First-principles data

crystal; space group; system; method; remark; distance between the Nb-N neighbours that the load stretches most (at 22.5% tensile strain) [Å]; distance between the Nb-N neighbours that the load stretches most (at 25% tensile strain) [Å]; distance between the Nb-N neighbours that the load stretches most (at 27.5% tensile strain) [Å]; distance between the Nb-N neighbours that the load stretches most (at 30% tensile strain) [Å]; distance between the Nb-N neighbours that the load stretches most (at 32.5% tensile strain) [Å]; distance between the Nb-N neighbours that the load stretches most (at 35% tensile strain) [Å]
NbN; Fm-3m; under a constant hydrostatic pressure of 8 GPa, in tension along [111], other stresses relaxed, stress and strain counted from the hydrostatic state; r2SCAN; in r2SCAN the structure is unstable, or nearly so, even before it's strained; 2.269; 2.286; 2.304; 2.321; 2.340; 2.360